First-principles data

With DFT (PBEsol), we obtain for HfZr2TiO8 in P2 (P2 order with 25% unlike pairs) an energy relative to the C222 ordering with 100% unlike pairs of 0.398 meV atom⁻¹.